Q: What does HSE06 on r2SCAN+rVV10 geometries give for a free-standing (011) film of 8 cation layers cut from polar orthorhombic (Pca21) Hf0.5Zr0.5O2 (polar axis c, Hf and Zr in alternate planes, at +1.5% biaxial strain, bare, faces named by its polarization as cut) (remark: not checked against measurements; the film left that phase as it relaxed, and what it became depends on the search; the k-mesh can miss a band edge)?
A: The ionisation energy (polarization's positive face) is 6.96 eV, the ionisation energy (polarization's negative face) is 6.95 eV, the electron affinity (polarization's positive face) is 1.62 eV, the electron affinity (polarization's negative face) is 1.61 eV and the calculated band gap (counting any surface states) is 5.34 eV.

Task: estimate the HSE06 on r2SCAN+rVV10 geometries result for a slab model of the orthorhombic Pca21 HfO2 (110) surface (free-standing, 5 cation layers) (without surface passivation, polar axis along [001]) (remark: this method missed its lab check; the k-mesh can miss a band edge).
Answer: ionisation energy (from the bulk band edge, face with the higher vacuum level) 7.03 eV and ionisation energy (from the bulk band edge, face with the lower vacuum level) 6.93 eV